Calculated properties

transition-state theory with Eckart tunneling on PBE0-D3(BJ)//ωB97X-D3(BJ) gives the homogeneous gas reaction in which WF6 and Al(C2H5)3 swap ligands to yield W(C2H5)F5 and Al(C2H5)2F (remark: not checked against measurements) a log10 of the rate constant in cm³ molecule⁻¹ s⁻¹ (100 °C, high-pressure limit) of -18.2, a log10 of the rate constant in cm³ molecule⁻¹ s⁻¹ (200 °C, high-pressure limit) of -17.6, a log10 of the rate constant in cm³ molecule⁻¹ s⁻¹ (300 °C, high-pressure limit) of -17.1 and a log10 of the rate constant in cm³ molecule⁻¹ s⁻¹ (400 °C, high-pressure limit) of -16.8.